{"formula": "CaF2", "sg": "Fm-3m", "case": "interstitial P", "xc": "HSE06", "remark": "the guest may have taken a host atom's site; this charge state isn't settled", "nearest-neighbor P-Ca distance (charge state -2) [angstrom]": 2.59}